- amorphous InGaZnO4 of low density (4.75 g/cm³), Ga atom (neighbours O at 1.82, 1.85, 1.88 and 1.96 Å; nearest metal In at 2.94 Å; 2.52 Å from the defect) at interstitial H (charge +1; as a hydroxyl; nearest metals Zn at 2.4 Å, Ga at 2.5 Å, Ga at 2.6 Å, In at 2.8 Å and In at 3.0 Å): LAK on r2SCAN geometries (remark: such values missed their lab check; a learned potential made the glass; includes a lasting rearrangement of the glass) quadrupole coupling C_Q of ⁷¹Ga 21.9 MHz, field-gradient asymmetry η 0.57
- scission of the Si-N bond of Si(NHSiH3)3-NH2 (a Si3N4 model cluster) by OH⁻ in aqueous solution, with 3 extra explicit water molecules and 1 M etchant, via an associative route: ωB97M-V/SMD//B3LYP-D4 (remark: this method missed its lab check; the change with temperature is unreliable; ωB97M-V's Si-N barriers are far below those from measured etch rates) Gibbs energy barrier at 80 °C (largest rise from the reactants or any minimum reached first) 65.0 kJ/mol, log10 of the Eyring rate per bond in s⁻¹ (80 °C, 1 mol/L of etchant) 3.3
- AlAs, B_i, using elemental reference phases for the atomic chemical potentials: HSE06 hybrid DFT (remark: a lower state may be missing; not checked against measurements) formation energy with Fermi level in mid gap 4.41 eV, most stable charge with Fermi level in mid gap 1 e, formation energy with Fermi level at valence band top (charge +1) 3.37 eV, formation energy with Fermi level at valence band top (charge 0) 4.73 eV, formation energy with Fermi level at valence band top (charge -1) 6.20 eV
- SiBrN(CH3)2 on Si-terminated NbSi2(10-12): rev-vdW-DF2 net Bader charge on the adsorbate -0.66 e, work function change on adsorption (one adsorbate per 1.53 nm²) -0.37 eV, highest harmonic wavenumber of the adsorbate 3032 cm-1
- chlorinated monoclinic HfO2(-111), with 2.3 terminal Cl and 6.9 bridging Cl per nm², one impact of a neutral 25 eV Ar atom, incident along the normal, aimed at a point 0.1 Å from the highest atom, which is Cl, on a line that passes 0.07 Å from Cl 2.1 Å above the top and 0.70 Å from Hf 0.2 Å below the top, slab at 0 K: r2SCAN molecular dynamics (remark: not checked against measurements; one trajectory, not a mean) kinetic energy of the reflected Ar 0.54 eV, share of its energy that the reflected Ar keeps 2.1 %, exit angle of the reflected Ar (from the normal) 52 degrees, scattering angle of the reflected Ar (from its incident direction) 128 degrees
- the gas-phase ion-pair formation e⁻ + TiMeF → TiF⁺ + CH3⁻ + e⁻: CCSD(T)//ωB97X-D3(BJ) (remark: not checked against measurements) thermochemical threshold energy at 0 K 9.72 eV
- COH* dissociation into OH* and C* on Pt(111): harmonic transition-state theory on optB88-vdW//rev-vdW-DF2 (remark: the same calculation in rev-vdW-DF2 missed its lab check on barriers) log10 of the forward rate constant in s⁻¹ (200 °C) -8.4, log10 of the forward rate constant in s⁻¹ (300 °C) -4.7, log10 of the forward rate constant in s⁻¹ (400 °C) -2.1, log10 of the backward rate constant in s⁻¹ (300 °C, per site at unit coverages) 7.0
- clean tungsten (110) surface, MoCl5 adsorbed on a full inhibitor layer of methanethiol (bound by MeSH → CH3S* + ½ H2; 8.1 per nm²), 1.48 nm² periodic slab, gas held at 10 Pa: transition-state theory on optB88-vdW//r2SCAN+rVV10 (remark: not checked against measurements; each molecule is taken to wait as the bound ion; the adsorbed precursor is ionized, so this holds only at about one per cell; with estimated vibrations) log10 of the equilibrium fractional coverage by the intact molecule, ignoring reactions (400 °C) 0.0